Calculated properties

Heusler ScCo2Sn; r2SCAN with spin-orbit coupling, self-consistent; self-consistent anisotropy constant K in r2SCAN: -0.66 MJ/m³; self-consistent anisotropy energy per magnetic atom in r2SCAN: -0.124 meV
Ba2MnTeO6 (#225); r2SCAN with spin-orbit coupling, self-consistent; self-consistent anisotropy constant K in r2SCAN: -0.08 MJ/m³; self-consistent anisotropy energy per magnetic atom in r2SCAN: -0.068 meV
Mn5RhIr2 (#65); r2SCAN with spin-orbit coupling, self-consistent; self-consistent anisotropy constant K in r2SCAN: 7.11 MJ/m³; self-consistent anisotropy energy per magnetic atom in r2SCAN: 0.982 meV
FeIrF6 (#148); r2SCAN with spin-orbit coupling, self-consistent; self-consistent anisotropy constant K in r2SCAN: 0.17 MJ/m³; self-consistent anisotropy energy per magnetic atom in r2SCAN: 0.105 meV
AcMnGe (#129); r2SCAN with spin-orbit coupling, self-consistent; self-consistent anisotropy constant K in r2SCAN: 5.19 MJ/m³; self-consistent anisotropy energy per magnetic atom in r2SCAN: 2.444 meV
FeOsCl8 (Immm); r2SCAN with spin-orbit coupling, self-consistent; self-consistent anisotropy constant K in r2SCAN: 3.38 MJ/m³; self-consistent anisotropy energy per magnetic atom in r2SCAN: 2.498 meV
Mn2FeSb2 (#72); r2SCAN with spin-orbit coupling, self-consistent; self-consistent anisotropy constant K in r2SCAN: 0.22 MJ/m³; self-consistent anisotropy energy per magnetic atom in r2SCAN: 0.047 meV
RbCrI2F2 (P4/mmm); r2SCAN with spin-orbit coupling, self-consistent; self-consistent anisotropy constant K in r2SCAN: -0.20 MJ/m³; self-consistent anisotropy energy per magnetic atom in r2SCAN: -0.187 meV